DFT results

the reaction CH3CH2CH2* → CH3CHCH2* + H* on Si-terminated Mo3Si(110)
functional: optB88-vdW//rev-vdW-DF2
remark: the same calculation in rev-vdW-DF2 missed its lab check
activation barrier relative to the adsorbed reactant: 1.18 eV

unsupported (011) nanosheet comprising 8 cationic layers of orthorhombic Pca21-ZrO2, polar axis along c, 4 H2O adsorbed on each surface and 1 H⁺ transferred from the positive to the negative surface per 38 Å² cell
functional: r²SCAN+rVV10
remark: not checked against measurements
E_surf (mean of both faces, relative to the crystal and free H2O at 0 K): -0.44 J/m^2
energy measured from the monoclinic (P21/c) bulk and a reservoir of free H2O at 0 K: -96.4 meV per cation
bulk energy difference ΔE, parent phase minus monoclinic (P21/c) phase: 34.8 meV per cation

rutile-structured TiO2, (110) film at -0.5% biaxial strain, space group Imma, the ideal rutile cell's axes a ≤ b, single domain at 0 K and fixed strain
functional: r²SCAN+rVV10 with PBEsol's Born charges and ε∞
remark: this method missed its lab check; its symmetry isn't settled; undoped rutile TiO2 comes out much too soft
lowest eigenvalue of ε(0): 146
principal static dielectric constant ε2 (ε1 ≤ ε2 ≤ ε3): 295
largest principal zero-frequency dielectric constant: 297

indium phosphide, In vacancy paired with In-site Si, at the global minimum of its migration energy profile
functional: HSE
remark: the same calculation in r2SCAN missed its lab check
relaxation volume of the defect with charge -2, electron chemical potential at the VBM: -36.6 Å^3
trace of the relaxation volume tensor for q = -2, EF at the CBM: -65.0 Å^3